Task: estimate the r2SCAN result for GaIr<sub>2</sub>Ta<sub>2</sub>Sb [I-42d].
Answer: V/N 18.9 Å³/atom

Task: estimate the r2SCAN result for ordered In<sub>0.75</sub>Al<sub>1.25</sub>O<sub>3</sub> [Ia-3d].
Answer: 2p-projected electron count per O site in the occupied bands 5.1 and normalized first moment of the occupied O 2p projected density of states about the VBM -2.21 eV